At the RPBE level, VN (P63/mmc) (started as NiAs type) shows an average DOS within approximately ±0.2 eV of the Fermi level of 0.500 states/eV per atom and a mean carrier speed at the Fermi energy of 2.711 10⁵ m/s.

According to rSCAN, AlB2-type YB2 has an average DOS within approximately ±0.2 eV of the Fermi level of 0.287 states/eV per atom and a mean carrier speed at the Fermi energy of 6.475 10⁵ m/s.

At the PBE level, orthorhombic CuAsF4 (Cmmm) (pressure: 3 GPa) (remark: doubtful) shows an average DOS within approximately ±0.2 eV of the Fermi level of 0.474 states/eV per atom.

At the PBE level, RbScCuN2 (P-4m2) shows an average DOS within approximately ±0.2 eV of the Fermi level of 0.700 states/eV per atom.

According to PBEsol, orthorhombic Ti3TaSi4 (Pmmm) has an average DOS within approximately ±0.2 eV of the Fermi level of 0.577 states/eV per atom.

According to r2SCAN, MgCd2 (C2/m) (+1% biaxial strain in the (001) plane) has an average DOS within approximately ±0.2 eV of the Fermi level of 0.268 states/eV per atom.

According to PBE, orthorhombic ordered Hf0.5Ti0.5N (Pmmn) (+1.5% isotropic strain within the (001) plane) has an average DOS within approximately ±0.2 eV of the Fermi level of 0.374 states/eV per atom.

According to r2SCAN, HfN (P63/mmc) (started as NiAs type) has an average DOS within approximately ±0.2 eV of the Fermi level of 0.344 states/eV per atom.

According to r2SCAN, Ag (Im-3m) (remark: doubtful) has an average DOS within approximately ±0.2 eV of the Fermi level of 0.273 states/eV per atom.

According to PBE, tetragonal VCuOTe (P4/nmm) (-1% isotropic strain within the (001) plane) has an average DOS within approximately ±0.2 eV of the Fermi level of 0.425 states/eV per atom, a spin polarisation of the electronic states near the Fermi level of 76.03 % and a largest atomic spin magnetic moment of 1.913 μB.

At the LDA level, tetragonal Pb2BaSrS6 (I-42m) (remark: doubtful) shows an average DOS within approximately ±0.2 eV of the Fermi level of 0.062 states/eV per atom.

At the PBEsol level, CuPt-ordered InAs0.5Sb0.5 (+1.6% biaxial strain in (11-20), no Poisson relaxation) (remark: doubtful) shows an average DOS within approximately ±0.2 eV of the Fermi level of 0.040 states/eV per atom.

At the revPBE level, IrPt3Ge2Si2 (Pm) shows an average DOS within approximately ±0.2 eV of the Fermi level of 0.280 states/eV per atom.

At the TPSS level, orthorhombic ordered Hf1.5Zr0.5N (Amm2) shows an average DOS within approximately ±0.2 eV of the Fermi level of 0.428 states/eV per atom.

At the LDA level, MoC (P63/mmc) (on the lattice of MoN) shows an average DOS within approximately ±0.2 eV of the Fermi level of 0.367 states/eV per atom and a mean carrier speed at the Fermi energy of 3.963 10⁵ m/s.

According to PBE, rhombohedral ordered In0.5Ga0.5As (R-3m) (in the unit cell of InGaSb2) has an average DOS within approximately ±0.2 eV of the Fermi level of 0.760 states/eV per atom.

According to SCAN, a 2D slab of TaSnTiTe6 has an average DOS within approximately ±0.2 eV of the Fermi level of 0.349 states/eV per atom.

According to revPBE, trigonal C7Sn (P3m1) has an average DOS within approximately ±0.2 eV of the Fermi level of 0.135 states/eV per atom.

At the LDA level, a 2D slab of Zr3SSe2Te3 (remark: doubtful) shows an average DOS within approximately ±0.2 eV of the Fermi level of 0.257 states/eV per atom.

At the revPBE level, rhombohedral ordered Hf0.6Zr0.4N (R-3m) shows an average DOS within approximately ±0.2 eV of the Fermi level of 0.332 states/eV per atom.

According to PBE+D3(BJ), monoclinic ordered Al2Se1.5Te1.5 (P2/m) has an average DOS within approximately ±0.2 eV of the Fermi level of 0.172 states/eV per atom.

At the PW91 level, tetragonal ordered PtIn1.5Ga0.5 (P-4m2) (pressure: 4.5 GPa) shows an average DOS within approximately ±0.2 eV of the Fermi level of 0.391 states/eV per atom.

According to PBEsol, orthorhombic NiPtGe2 (Pmc21) ([001] axis strained uniaxially by -1%) has an average DOS within approximately ±0.2 eV of the Fermi level of 0.312 states/eV per atom.

At the AM05 level, orthorhombic CuBa2O3 (Immm) shows an average DOS within approximately ±0.2 eV of the Fermi level of 0.117 states/eV per atom.

According to PBE, Cr2WMoN4 (Cm) (+1.2% biaxial strain in the (100) plane) (remark: doubtful: the cells may differ in a second way, such as a distortion that only some of them made, so their differences needn't come from the stated change) has an average DOS within approximately ±0.2 eV of the Fermi level of 0.613 states/eV per atom, an energy difference ΔE with respect to the unstrained lattice of 2.802 meV atom⁻¹ and an average of the two in-plane principal stresses (tension taken as positive) of 5.603 GPa.

According to PBE, a sheet of TiSnS2Se2 has an average DOS within approximately ±0.2 eV of the Fermi level of 0.153 states/eV per atom.

At the rev-vdW-DF2 level, trigonal ReMoSTe3 (P3m1) (pressure: 2 GPa) shows an average DOS within approximately ±0.2 eV of the Fermi level of 0.566 states/eV per atom.

According to PBEsol, tetragonal CoFeMn2V2Ti2 (P4mm) ([001] axis strained uniaxially by +1%) has an average DOS within approximately ±0.2 eV of the Fermi level of 0.633 states/eV per atom, a spin polarisation of the electronic states near the Fermi level of 29.10 %, a largest atomic spin magnetic moment of 0.566 μB, an energy difference ΔE with respect to the unstrained lattice of 1.111 meV atom⁻¹ and a uniaxial normal stress (compression negative) of 3.162 GPa.

According to PW91, tetragonal Ru3NbTa2 (P4/mmm) (-3% isotropic strain within the (001) plane) has an average DOS within approximately ±0.2 eV of the Fermi level of 0.899 states/eV per atom.

At the rSCAN level, rhombohedral WLa2S6 (R-3) (remark: doubtful) shows an average DOS within approximately ±0.2 eV of the Fermi level of 0.093 states/eV per atom.

According to PBE+D3(BJ), hexagonal ReSnS4 (P-6m2) has an average DOS within approximately ±0.2 eV of the Fermi level of 0.381 states/eV per atom, an isotropic shear modulus μ (Hill approximation) of 13.40 GPa, an aggregate Young's modulus Y (VRH) of 37.07 GPa, a C11 of 154.6 GPa, a C12 of 92.53 GPa and a C13 of 10.31 GPa.

At the vdW-DF level, hexagonal AlAu2 (P63/mmc) shows an average DOS within approximately ±0.2 eV of the Fermi level of 0.240 states/eV per atom.